Simulation summary

According to LDA, the (110) surface of HfZrN2 (P4/mmm) (9.1 Å film) has a density of electronic states g(E) within roughly 0.2 eV on either side of the Fermi level of 0.377 states/eV per atom.

According to PBE+D4, the (010) surface of MgCuAl2 (Cmcm) (13.8 Å film) (remark: doubtful: it includes the strain energy of another functional's geometry) has a surface energy per unit area of 1.31 J/m^2.

At the PET-MAD-S 1.6 (machine-learned potential) level, a (0001) slab of Zr$_3$N$_2$ (R$\bar{3}$c) (10.5 Å thick film) shows a surface energy per unit area of 2.57 J/m^2.

According to PBE, Zr3CN2 (P-1) has a density of electronic states g(E) within roughly 0.4 eV on either side of the Fermi level of 0.287 states/eV per atom.